First-principles data

Calculations on the (311) face of Er2Pt (space group Fm-3m) with DFT-r2SCAN yield an electron work function of 3.01 eV.

With r2SCAN+rVV10, we obtain for the (0001) face of Ir4Cd2B3 (space group P-3m1) an electron work function of 3.93 eV.

Calculations on the (001) face of BaPtCd2 (space group Cmcm) with DFT-PBE yield an electron work function of 3.48 eV.

With DFT-r2SCAN, we obtain for the (001) face of NbIrGe (space group Pnma) an electron work function of 4.50 eV.

With DFT-r2SCAN, we obtain for the (110) face of Th (thorium) (space group Im-3m) an electron work function of 3.65 eV. In the lab, Th (fcc (α-Th), Fm-3m) shows a work function of 3.4 eV.

With r2SCAN+rVV10, we obtain for the (110) face of YReB2 (space group Pnma) an electron work function of 3.62 eV.

Calculations on the (331) face of La2ScMg (space group Fm-3m) with DFT-PBE yield an electron work function of 3.10 eV.

With r2SCAN+rVV10, we obtain for the (211) surface of ScPd (space group Pm-3m) an electron work function of 3.45 eV.

Calculations on the (101) face of LiRhBi (space group Pnma) with r2SCAN+rVV10 yield an electron work function of 3.86 eV.

With r2SCAN+rVV10, we obtain for the (010) face of Nb3BS (space group Cmcm) an electron work function of 4.07 eV.

With DFT-r2SCAN, we obtain for the (310) surface of La2MgPd2 (space group P4/mbm) an electron work function of 3.13 eV.

With r2SCAN+rVV10, we obtain for the (011) face of HfAsTe (space group Immm) an electron work function of 4.99 eV.

With r2SCAN+rVV10, we obtain for the (001) face of AlZrTe (space group P4/nmm) an electron work function of 4.82 eV.

With r2SCAN+rVV10, we obtain for the (011) face of LaAu2 (space group Imma) an electron work function of 3.26 eV.

With DFT-PBE, we obtain for the (10-11) surface of PtB (space group P63/mmc) an electron work function of 5.07 eV.

Calculations on the (101) face of D8m pentamolybdenum trisilicide with DFT-PBE yield an electron work function of 4.42 eV.

Calculations on the (0001) face of BaTh2N3 (space group P-3m1) with DFT-r2SCAN yield an electron work function of 2.67 eV.

Calculations on the (310) face of Pd3ThTe4 (space group Pm-3n) with r2SCAN+rVV10 yield an electron work function of 4.69 eV.

Calculations on the (130) face of CrB-type ZrAl with DFT-r2SCAN yield an electron work function of 4.09 eV.

With DFT-PBE, we obtain for the (111) face of LiPtAl2 (space group Fm-3m) an electron work function of 3.37 eV.

Calculations on the (010) face of ThNi (space group Cmcm) (spin-restricted) with DFT-PBE yield an electron work function of 2.78 eV.

With r2SCAN+rVV10, we obtain for the (110) surface of BaSrPdHg (space group F-43m) an electron work function of 2.47 eV.

With r2SCAN+rVV10, we obtain for the (010) face of TaWMo (space group Fmm2) an electron work function of 4.83 eV.

With DFT-PBE, we obtain for the (001) surface of YMgPb (space group I4/mmm) an electron work function of 3.27 eV.